Within PET-OMat-S (machine-learned potential), the (001) facet of Ir₂Ni in I4/mmm (16.2 Å slab) is found to have a surface energy of 2.88 J m-2.